DFT results

| Compound | Space group | Functional | Enthalpy of formation [eV per atom] |
|---|---|---|---|
| LiSiBO4 | C2221, #20 | r²SCAN | -2.7 |
| LiCuSe | P4/nmm, #129 | r2SCANh | -0.8 |
| CeCoSi | Pnma, #62 | r²SCAN | -0.6 |
| LaRuI | P63/mmc, #194 | r2SCAN+rVV10 | -0.9 |